vdW-DF-cx gives molybdenum monoarsenide (MoAs) [P-6m2] (remark: without LO-TO splitting) a highest zone-center phonon of 293 cm⁻¹.
MACE-MPA-0 (machine-learned potential) gives Hf4TaW3Si4 [I-42m] (remark: without LO-TO splitting) a highest zone-center phonon of 348 cm⁻¹.
PET-OMAD-S (machine-learned potential) gives MgCuAl [Imma] (remark: without LO-TO splitting) a highest zone-center phonon of 424 cm⁻¹.
DFT (PBEsol) gives B4PAsSb2 [Amm2] (-0.75% isotropic strain within the (010) plane) (remark: without LO-TO splitting) a highest zone-center phonon of 703 cm⁻¹.
DFT (r2SCAN) gives MoO3 [P63] (+1.2% biaxial strain in the (10-10) plane) (remark: without LO-TO splitting) a highest zone-center phonon of 983 cm⁻¹. In the lab, unstrained MoO3 (Pnma) shows a highest zone-centre phonon of 996 cm⁻¹ (298 K, b_u Mo-O1 stretch, infrared spectroscopy).
AM05 gives MgSiPBi [I212121] (remark: without LO-TO splitting) a highest zone-center phonon of 427 cm⁻¹.
DFT-LDA predicts that SnGe5Si2 [Cmm2] (remark: without LO-TO splitting) has a highest zone-center phonon of 388 cm⁻¹.
PET-OMat-S (machine-learned potential) gives InGa3P2Sb2 [R3m] (remark: without LO-TO splitting) a highest zone-center phonon of 335 cm⁻¹.
PET-OMAD-S (machine-learned potential) gives AuCuIn2Se4 [I-4] (remark: without LO-TO splitting) a highest zone-center phonon of 204 cm⁻¹.
DFT (PBEsol) gives Ga5P3Sb2 [I-4m2] (remark: without LO-TO splitting) a highest zone-center phonon of 348 cm⁻¹.
DFT (PBEsol) gives NaGaAs [C2/m] (remark: without LO-TO splitting) a highest zone-center phonon of 261 cm⁻¹.
SevenNet-0 (machine-learned potential) gives ScAu4Al [F-43m] (remark: without LO-TO splitting) a highest zone-center phonon of 258 cm⁻¹.
DFT (r2SCAN) gives Ba2InBiO6 [R-3] (remark: without LO-TO splitting) a highest zone-center phonon of 670 cm⁻¹.
DFT (r2SCAN) predicts that SnSi7 [Pmm2] (remark: without LO-TO splitting) has a highest zone-center phonon of 504 cm⁻¹.
PET-MAD-S 1.6 (machine-learned potential) predicts that HfPd2Mg [P63/mmc] (remark: without LO-TO splitting) has a highest zone-center phonon of 311 cm⁻¹.
DFT (PBEsol) gives Co7Au [Fm-3m] (remark: without LO-TO splitting) a highest zone-center phonon of 293 cm⁻¹.